Computed values

Crystal	Symmetry	Functional	Electron-phonon coupling constant λ including spin-orbit coupling
TiZr3Hf5	P-62m	linear response in PBEsol, with spin-orbit coupling	0.48
InNb6Sb	Pm-3	linear response in PBEsol, with spin-orbit coupling	1.17